With r2SCAN + dilute-defect thermodynamics, we obtain for one excess Al atom in Al3Li [Pm-3m] (on a Li site, having kicked out the Li atom) (remark: not checked against measurements) an effective defect formation energy in the stoichiometric compound at low temperature of 2.36 eV.